First-principles data

an O vacancy with added 2 H near the interface of amorphous SiO2 on amorphous InGaZnO4, 0.3 Å into the amorphous SiO2 from interface 1 by HISS (remark: one site in one model; a nearby site is lower; a lower state of another sort isn't counted; not checked against measurements) => total energy gain from adding 2 free H atoms, charge state +2 throughout 6.51 eV
O-deficient site (V_O) with 2 H added, close to the a-Al2O3/a-InGaZnO4 interface, at a depth of 6.4 Å in amorphous InGaZnO4 from interface 1 by HISS (remark: one site in one model; the defect moves or rebonds away from this site; a lower structure may be missing; includes a wider rearrangement of the stack; not checked against measurements) => total energy gain from adding 2 free H atoms, charge state +2 throughout 5.51 eV